Within hybrid DFT (HSE06), hexagonal-diamond Ge (space group P63/mmc) is found to have a computed direct band gap of 0.348 eV.

Within PET-OMat-S (machine-learned potential), W4IrPt3 (space group Fmm2) (+1.6% uniaxial strain along [010], other dimensions held) is found to have a strain-induced change in total energy of 6.922 meV/atom and a uniaxial normal stress (compression negative) of 8.837 GPa.

Within DFT (LDA), Si (space group C2/m) (+3.6% biaxial strain in the (010) plane) (remark: without LO-TO splitting) is found to have a top zone-centre optical mode of 506 1/cm. Experimentally, unstrained Si (Fd-3m) has a highest zone-centre phonon of 520 cm⁻¹ (Raman scattering).

Mg4Sn3 (space group No. 71) (under 1 GPa) was studied in DFT (LDA), where its near-Fermi-level density of states (DOS, window half-width ≈ 0.2 eV) equals 0.369 states/eV per atom.

Ta3Pb (space group No. 121) was studied in AM05, where its near-Fermi-level density of states (DOS, window half-width ≈ 0.4 eV) equals 0.596 states/eV per atom.

Within DFT (LDA), CaCoAgSi2 (space group I-4m2) is found to have a magnetization M of 0.10 μB per atom.

Within DFT (r2SCAN), Ti2Br5F (space group No. 38) (remark: doubtful: it includes the strain energy of another functional's geometry) is found to have an E_form of -1.87 eV atom⁻¹.

Within hybrid DFT (HSE06), Sc2ZnGeO5 (space group No. 156) is found to have a strong-absorption onset (α = 10 μm⁻¹) of 3.651 eV, a reflectivity at 589 nm of 16.69 %, a n(589 nm) of 2.381, an absorption index k at 589 nm of 0.000, a n(193 nm) of 2.633 and an absorption index k at 193 nm of 1.159.

Within rMS-RPBEl, dimagnesium silicate (Mg2SiO4) (space group No. 164) (-2.4% biaxial strain in (0001), no Poisson relaxation) is found to have a direction-averaged hole mass m_h (harmonic mean) of 3.435 m_e, a strain-induced change in total energy of 10.66 meV/atom and an avg. in-plane stress (+ = tension) of -6.487 GPa.

CaGe3Te4 (space group Pm) was studied in DFT (PBEsol) (remark: doubtful), where its direction-averaged hole mass m_h (harmonic mean) equals 0.092 m_e.

Within DFT (PBEsol), Sc2Au2Zn3 (space group No. 12) (+2.4% (100) biaxial strain) is found to have an atomic volume of 17.5 Å³/atom.

Within DD-r²SCANH, Li2MnCl4 (space group No. 121) is found to have a maximum site-projected spin moment of 4.576 μB.